Q: What does DFT (LDA) give for a (100)-cut slab of ThPd₂Si₂ (≈10-Å-thick layer)?
A: The density of states within about 0.2 eV of the Fermi level is 0.698 states/eV per atom.

Task: estimate the vdW-DF-C09 result for the (100) surface of ZrMoTe8 in P422 (19.4 Å film).
Answer: density of states within about 0.2 eV of the Fermi level 0.559 states/eV per atom